Within HISS, complex of one oxygen vacancy and 2 hydrogen atoms near the a-ZrO₂/a-Al₂O₃ interface (z = 0.1 Å into amorphous Al₂O₃, with z = 0 at interface 1) (remark: one site in one model; not checked against measurements) is found to have a −ΔE for the capture of 2 free H atoms, with q = +1 before and after capture of 4.90 eV, a −ΔE for the capture of 2 free H atoms, with q = 0 before and after capture of 5.49 eV, a −ΔE for the capture of 2 free H atoms, with q = -1 before and after capture of 5.56 eV, a −ΔE for the capture of 2 free H atoms, with q = -2 before and after capture of 5.60 eV and an E_b relative to 2 free H atoms (positive if bound), E_F at the CBM of a-ZrO₂ of 5.56 eV.
Zr impurity at the (202̄1) symmetric tilt boundary with [12̄10] tilt axis in hexagonal close-packed Ru (Ru substitutional site, 2.2 Å off the boundary plane, 1 solute/0.72 nm²) was studied in DFT (r2SCAN) (remark: this method missed its lab check), where its segregation energy ΔE_seg from a bulk Ru substitutional site (negative if bound) equals -0.09 eV.
The complex formed by a substitutional N impurity at the O site and a substitutional N impurity at the O site in cubic yttrium sesquioxide (charge +1, spin 1/2, about C2 symmetry, nucleus: O with 4 Y at 2.23 to 2.35 Å, 3.52 Å from the atom with the most spin, mean of 2 alike) was studied in hybrid DFT (HSE06), where its ¹⁷O HFC principal value A_ii (lowest in magnitude) equals 0.04 MHz, its ¹⁷O principal hyperfine coupling constant (middle by magnitude) equals -0.05 MHz, its ¹⁷O principal hyperfine coupling constant (largest in magnitude) equals -0.78 MHz and its core spin-polarisation contribution to A_iso(¹⁷O) equals 0.10 MHz.
Within DFT (LDA), monoclinic (P21/c) HfO2 with Sc on 6.25% of the cation sites and H on 3.12% of the anion sites (stress-free, one quasi-random Hf30Sc2O62H2 cell) is found to have a mean static relative permittivity at constant strain of 17.0, a smallest principal static relative permittivity, strain-clamped of 14.2, an intermediate principal static dielectric constant (strain-clamped) of 17.7 and a maximum principal value of the clamped static dielectric tensor (constant strain) of 19.2.
Within hybrid DFT (HSE06), an O vacancy with added N near the Al₂O₃/GaN(0001) interface (interface 2 between GaN (N face, (0001̄)) and amorphous Al₂O₃, 1.1 Å into the Al₂O₃) (remark: one site in one model; not checked against measurements) is found to have an energy gain on capture of a free N atom (positive if bound) without change of the charge state +1 of 5.16 eV.
Within PBEsol ΔSCF on r²SCAN+rVV10 geometries, an F atom (in HF, which has no bond to the surface; bonded to H; accepting 2 H bonds from O, donating an H bond to O) of reacted atomic F (turned into HF (with H from the slab, with no bond to the surface)) on α-cristobalite SiO₂(101) slab with single (Q3) silanols at a coverage of 4.9 nm⁻² (surface concentration Γ = 0.61 nm⁻²) (remark: its lab check passed, but had no case like this; other products may be lower; less sure, as electrons probably drifted into a level that the hole pulls down) is found to have a F 1s binding energy (referenced to the vacuum level of the adsorbate-free surface, calibrated to one measured line) of 692.02 eV.
The complex formed by a substitutional Ga impurity at the Hf site and an O vacancy in ordered Hf₀.₅Zr₀.₅O₂ (space group Pc, #7) (polar orthorhombic phase, Hf and Zr in alternate (001) planes, charge +2, spin 1/2, on the O site with 2 Hf and 1 Zr at a mean 2.11 Å, about C1 symmetry, nucleus: Ga with 5 O at 1.88 to 2.12 Å, part of the defect, 2.01 Å from the atom with the most spin) was studied in hybrid DFT (HSE06) (remark: the isotropic part lacks core polarization), where its gallium-69 contact hyperfine constant equals -65.5 MHz and its ⁶⁹Ga anisotropic hyperfine parameter b (A∥ = a + 2b) equals -1.01 MHz.
Within rev-vdW-DF2, atomic I adsorbed on Rh(111) precovered with 1.9 acac per nm² (1.57 nm² cell, acac: acetylacetonate) (remark: this method missed its lab check on clean surfaces) is found to have an adsorption energy, with more negative values meaning stronger binding of -3.38 eV.
C on Si's site next to Si on C's site in 4H-SiC (space group P63mc) (4H polytype, charge +1, Cs symmetry, local vibrational mode: the highest of 5) was studied in DFT (r2SCAN) (remark: may lie within the host's longitudinal optical band), where its Δω_harm (²⁸Si→³⁰Si at defect Si) equals -2.7 cm^-1.
A Zn atom (bonded to 4 O; 3.32 Å from the defect) at interstitial H (charge -1; as H on metal; nearest metals Zn at 1.8 Å, In at 1.8 Å, In at 2.7 Å, Zn at 3.3 Å and Zn at 3.3 Å) in amorphous 3:2:1 indium-gallium-zinc oxide was studied in DFT (r2SCAN) (remark: such values missed their lab check; a learned potential made the glass; usually not the lowest form at this charge), where its ⁶⁷Zn quadrupole coupling constant (C_Q) equals 8.9 MHz and its η (EFG) equals 0.68.
Within PBEsol ΔSCF on r²SCAN+rVV10 geometries, a surface Cu atom (bonded to 9 Cu, and to Si of the adsorbate; level with the adsorbate-free surface's top heavy atom; one of 2 alike) beside the adsorbed product of the step SiH2Cl* → SiH2* + Cl* (earlier: SiH2Cl2 dissociates at its bond to Cl) on clean Cu(111) (surface concentration Γ = 1.14 nm⁻²) (remark: its lab check passed, but had no case like this; the product may have lower forms) is found to have a Cu 2p3/2 binding energy (referenced to the Fermi level, calibrated to one measured line) of 932.99 eV and a copper 2p3/2 core-electron binding energy shift (ΔCEBE) from the same level in the substrate of 0.18 eV.
Within PBE0-D3(BJ)//ωB97X-D3(BJ), the reactant complex of the gas-phase ligand exchange Co(tmeda)Cl2 + SiH2I2 → Co(tmeda)ClI + SiH2ClI (quartet; tmeda: tetramethylethylenediamine) (remark: not checked against measurements) is found to have an enthalpy change from the free reactants at 298 K of -25.6 kJ/mol.
a bilayer of PtSSe (Se-Pt-S from the bottom) on GaS sliding from AbbA BcA to AbbA CaB stacking (sites lettered from the bottom, anions in capitals, strained to a common lattice) was studied in r²SCAN+rVV10 (remark: not checked against measurements; the shear stress is rough), where its peak interlayer shear stress (out of AbbA CaB stacking) equals 357 MPa.
near-interface N_O plus H in an a-Al₂O₃/a-InGaZnO₄ stack (z = 2.7 Å into amorphous Al₂O₃, with z = 0 at interface 1) was studied in DFT (r2SCAN) (remark: one site in one model; a metastable level in HSE06; the glass itself may hold the carrier; the same calculation in HSE06 missed its lab check), where its (+1/0) charge transition level above the VBM of amorphous InGaZnO₄ equals 0.27 eV.
indium mononitride (space group P6₃mc, #186) (hexagonal wurtzite, shear plane (0001), shear direction [11̄00], cell otherwise free to deform) was studied in DFT (r2SCAN) (remark: on a k-mesh that may miss the band edges), where its computed band-gap energy under 17.5% shear deformation equals 0.00 eV, its computed band-gap energy under 21% shear deformation equals 0.00 eV, its computed band-gap energy under 24.5% shear deformation equals 0.00 eV, its computed band-gap energy under 28% shear deformation equals 0.00 eV, its computed band-gap energy under 31.5% shear deformation equals 0.00 eV and its computed band-gap energy under 33.5% shear deformation equals 0.00 eV.
Within DFT (r2SCAN), Ti on Ni's site in Ni2Si (space group Pnma) (the lowest of the inequivalent sites) is found to have a Bader charge on Ti of 1.39 e, a magnetic moment on the Ti atom of 0 μB, a relaxation volume of 7.9 Å^3, a shortest Ti-Si interatomic distance of 2.52 Å and a shortest Ti-Ni interatomic distance of 2.55 Å.
Migration of the Br interstitial in gold dialuminide (space group Fm3̄m, #225) (Br adjacent to 5 Al and 2 Au at the highest saddle of the three-dimensional diffusion path, with host Al shifted out of lattice positions) was studied in DFT (r2SCAN), where its Bader charge on Br equals -0.81 e and its Bader atomic volume of bromine equals 22.9 Å^3.
Within PBEsol on HSE06 geometries, the complex formed by substitutional Au and Fe in an interstitial position in elemental silicon (charge +1, spin 1, about Cs symmetry, nucleus: Fe with 9 Si at 2.42 to 2.86 Å and 1 Au at 2.59 Å, part of the defect and with the most spin) (remark: another electronic state than HSE06's; may be spin-contaminated) is found to have a N↑ − N↓ in the atom's Voronoi cell of 1.884 electrons.
the gas-phase ligand exchange Cu(P(CH3)3)(acac) + Si2H6 → CuH(P(CH3)3) + CH3C(O)CHC(CH3)OSiH2SiH3 (acac: acetylacetonate) was studied in ωB97X-D3(BJ), where its distance between the Cu and O atoms of the reacting bond in the first reactant equals 1.99 Å, its Mayer bond order of the reacting Cu-O bond in the first reactant equals 0.83, its first reactant's Hirshfeld charge on copper equals 0.29 e, its d(Si–H) of the reacting bond in the second reactant equals 1.49 Å, its Mayer bond order in reactant 2 of the Si–H bond involved in the reaction equals 0.95 and its second reactant's Hirshfeld charge on the reaction-site silicon atom equals 0.2 e.
titanium trialuminide (space group I4/mmm, #139) (D0₂₂, ideal tension in [001], relaxed transverse and shear stresses) was studied in DFT (r2SCAN), where its ε_trans (⊥ load, ⊥ [100]) at ε_axial = +1% equals -0.2 %, its ε_trans (⊥ load, ⊥ [100]) at ε_axial = +2.5% equals -0.4 %, its ε_trans (⊥ load, ⊥ [100]) at ε_axial = +5% equals -0.6 %, its ε_trans (⊥ load, ⊥ [100]) at ε_axial = +7.5% equals -0.8 %, its ε_trans (⊥ load, ⊥ [100]) at ε_axial = +10% equals -1.0 % and its ε_trans (⊥ load, ⊥ [100]) at ε_axial = +12.5% equals -1.2 %.
Within transition-state theory on r²SCAN+rVV10, the reaction Si-N + H2 → Si-H + H-N of one molecule with one Si-N bond in amorphous Si₄₆N₃₂C₂₆H₂₈ (SiCN:H, [H] = 21 at.%) (at one 1.84 Å bond picked for a low product, with the attacked Si bonded to 1 N and 3 C, and the leaving N to 3 Si at angles of 84° and 132° to the bond) (remark: not checked against measurements; the glass is a bond-switching model; this glass's gap and easiest reactions may be those of defects; may be several orders of magnitude too high; no tunnelling or back reaction) is found to have a log10 of the rate constant in s⁻¹ from the pre-reaction complex at 25 °C of -12.4 and a log10 per-bond rate (s⁻¹, equilibrated with 1 bar of gas, 25 °C) of -15.2.
An O atom (bonded to 1 In and 2 Ga; 3.57 Å from the defect) at an O vacancy (charge +2; the missing O was bonded to 1 In and 2 Ga; nearest metals Ga at 2.1 Å, In at 2.1 Å, Ga at 2.6 Å, Ga at 3.0 Å and In at 3.5 Å) in amorphous 1:4:1 indium-gallium-zinc oxide was studied in DFT (r2SCAN) (remark: such values missed their lab check; a learned potential made the glass), where its electric quadrupole coupling constant C_Q of the O-17 nucleus equals 4.55 MHz and its η (EFG) equals 0.69.
gaseous Mo(MeCp)(CO)2(NO) (name: dicarbonyl(methylcyclopentadienyl)(nitrosyl)molybdenum) was studied in G0W0@ωB97X-D3(BJ)//ωB97X-D3(BJ) (remark: not checked against measurements), where its ionisation energy of occupied level 7, counted from the highest, degenerate levels grouped equals 14.5 eV, its ionisation energy of occupied level 8, counted from the highest, degenerate levels grouped equals 14.7 eV, its ionisation energy of occupied level 9, counted from the highest, degenerate levels grouped equals 15.0 eV, its ionisation energy of occupied level 10, counted from the highest, degenerate levels grouped equals 15.1 eV, its ionisation energy of occupied level 11, counted from the highest, degenerate levels grouped equals 15.4 eV and its ionisation energy of occupied level 12, counted from the highest, degenerate levels grouped equals 15.5 eV.
gaseous V(O)Me3 (name: trimethyloxovanadium) was studied in binary-encounter-Bethe (BEB) theory on G0W0 levels//ωB97X-D3(BJ) (remark: not checked against measurements), where its σ_ion (total, electron impact, 100 eV) equals 15.0 Å², its σ_ion (total, electron impact, 200 eV) equals 12.1 Å², its σ_ion (total, electron impact, 500 eV) equals 7.27 Å² and its σ_ion (total, electron impact, 1000 eV) equals 4.44 Å².